Simulation summary

- single-layer MoSi2N4 contacted by Cu(111): r2SCAN+rVV10 unrelaxed work of separation 0.429 J/m², spacing 3.18 Å, work function of the contact 4.96 eV, change of vacuum level on adding the sheet -0.847 eV